Computed values

Zr at the Σ17 (530)[001] STGB in bcc Mo, Mo-site substitution at the site of greatest compression, GB area per solute 0.87 nm² / r2SCAN (remark: this method missed its lab check) / segregation energy relative to a substitutional site in bulk Mo (negative = favorable segregation): 0.36 eV
Pt at the coincidence interface of Mo(001) with TiN(001), substituting for Mo 1.8 Å from the interface plane, one solute atom per 0.79 nm², matched at 8:9 surface cells, rotated by 45°, TiN strained by -0.7% and -0.7% / r2SCAN (remark: not checked against measurements; an idealized interface, with no sites tried inside the TiN) / segregation energy relative to a substitutional site in bulk Mo (negative = favorable segregation): -2.87 eV